GaPbTe in R-3m, -0.5% biaxial strain in the (0001) plane by rev-vdW-DF2 -> a 3.942 Å, length of lattice vector c 42.81 Å, calculated density 6.996 g/cm3, ⟨dNN⟩ 2.735 Å, shortest Ga nearest-neighbour distance 2.665 Å, first-shell Ga bond distance (max.) 2.873 Å
In2GaAlO6 in R3 by DFT-PBEsol -> a 5.232 Å, length of lattice vector c 13.75 Å, calculated density 6.454 g/cm3, ⟨dNN⟩ 1.976 Å
orthorhombic ordered Al₀.₅In₁.₅SbBi in Fmm2, -1% uniaxial strain parallel to [010] by DFT-PBE -> a 9.683 Å, lattice parameter b 9.584 Å, length of lattice vector c 10.21 Å, calculated density 7.237 g/cm3, ⟨dNN⟩ 2.954 Å, shortest Al nearest-neighbour distance 2.843 Å
AlN (aluminum nitride), -0.5% uniaxial strain parallel to [11̄00] by DFT-PBEsol -> a 3.103 Å, length of lattice vector c 4.989 Å, calculated density 3.261 g/cm3, ⟨dNN⟩ 1.888 Å, shortest Al nearest-neighbour distance 1.888 Å, first-shell Al bond distance (max.) 1.903 Å [lab value: unstrained AlN (2H, P63mc): a = 3.11, c = 4.98 Å; unstrained AlN (wurtzite, P63mc): density 3230 kg/m³ (300 K)]
tetragonal ordered Ba₀.₅Ca₀.₅HfO₃ in P4/mmm, at 10 GPa by DFT-r2SCAN -> a 4.048 Å, length of lattice vector c 8.090 Å, calculated density 7.897 g/cm3, ⟨dNN⟩ 2.177 Å
monoclinic ordered PtRuGe₀.₅Si₁.₅ in Pm, (001)-plane biaxial strain: -1.5% by DFT-r2SCAN -> a 5.584 Å, lattice parameter b 3.152 Å, length of lattice vector c 6.475 Å, calculated density 10.92 g/cm3, ⟨dNN⟩ 2.414 Å, shortest Si nearest-neighbour distance 2.390 Å
cubic Ag2 Ge3 Li2 Mn1 in Pn3̄m by DFT-PBE -> a 6.457 Å
rhombohedral Fe3 Ge1 Li4 in R32 by DFT-PBE -> a 7.255 Å, length of lattice vector c 15.06 Å
2H-tungsten diselenide, (0001)-plane biaxial strain: -2% by PBE+D3(BJ) -> a 3.215 Å, length of lattice vector c 12.89 Å, calculated density 9.836 g/cm3, ⟨dNN⟩ 2.525 Å, shortest Se nearest-neighbour distance 2.525 Å, first-shell Se bond distance (max.) 2.525 Å [lab value: unstrained WSe2 (P63/mmc): a = 3.28 Å, density 9.32 g/cm³]
C (carbon), freestanding sheet by DFT-PBE -> a 2.467 Å, ⟨dNN⟩ 1.424 Å, thickness between the outermost atoms 0.000 Å, shortest C nearest-neighbour distance 1.424 Å, first-shell C bond distance (max.) 1.424 Å
CdI2-type titanium ditelluride, (0001)-plane biaxial strain: +3% by PBE+D3(BJ) -> a 3.809 Å, length of lattice vector c 6.257 Å, calculated density 6.400 g/cm3, ⟨dNN⟩ 2.769 Å, shortest Te nearest-neighbour distance 2.769 Å, first-shell Te bond distance (max.) 2.769 Å [lab value: unstrained TiTe2 (CdI2 type (C6), P-3m1): a = 3.77, c = 6.51 Å; unstrained TiTe2 (CdI2 type, P-3m1): density 6.26 g/cm³ (X-ray diffraction)]
monoclinic ordered W₀.₆Mo₀.₄Si₂ in C2/m, -1% uniaxial strain parallel to [001] by DFT-PBEsol -> a 8.458 Å, lattice parameter b 3.208 Å, length of lattice vector c 14.85 Å, calculated density 8.551 g/cm3, ⟨dNN⟩ 2.586 Å, shortest Si nearest-neighbour distance 2.577 Å
orthorhombic Ag5 Cd1 Sn2 in Pmm2, +1% uniaxial strain parallel to [100] by DFT-PBEsol -> a 4.790 Å, lattice parameter b 6.051 Å, length of lattice vector c 5.188 Å, calculated density 9.819 g/cm3, ⟨dNN⟩ 2.929 Å, shortest Cd nearest-neighbour distance 2.908 Å
tetragonal Ca1 O9 Sr2 Zr3 in P4/mmm, at 4.5 GPa by DFT-PBEsol -> a 4.087 Å, length of lattice vector c 12.26 Å, calculated density 5.131 g/cm3, ⟨dNN⟩ 2.208 Å, mean distance between the zirconium site and the 6 closest atoms 2.044 Å
orthorhombic ordered InTe₀.₅S₀.₅ in Fmmm, (100)-plane biaxial strain: +2% by DFT-r2SCAN -> a 6.930 Å, lattice parameter b 11.98 Å, length of lattice vector c 12.01 Å, calculated density 5.185 g/cm3, ⟨dNN⟩ 2.823 Å, shortest S nearest-neighbour distance 2.504 Å
monoclinic ordered W₀.₈₇₅Mo₀.₁₂₅ in C2/m by DFT-PBE -> a 5.506 Å, lattice parameter b 8.990 Å, length of lattice vector c 5.510 Å, calculated density 17.86 g/cm3, ⟨dNN⟩ 2.752 Å, interaxial angle β in the conventional cell 109.5 °